Simulation summary

r2SCAN (on a learned potential's structures, which DFT didn't relax again where its forces were small, with any size correction from that potential's own relaxations) predicts that MgScRhO4 (Imma) (ion: Mg, by: vacancy, directions: 1) has a migration barrier for vacancy-mediated Mg diffusion of 0.45 eV.